Simulation summary

According to GGA-PBEsol, the band of the rock of CH3 bonded to Si (mixed with the antisymmetric Si-C stretch of CH3 bonded to Si; the 2nd highest in wavenumber of 3 such; 2 modes per cell) at the reacting site before the step O-SiMe3* + ZnEt2 → O-ZnEt* + SiMe3Et (earlier: SiMe3(NMe2) binds at O-H and loses NMe2 as HNMe2) on α-cristobalite SiO2(101) with a single-silanol density of 4.9 nm⁻² (1.6 nm² cell) (remark: not checked against measurements) has an IR intensity per cell with the field normal to the surface of 0.0 km/mol.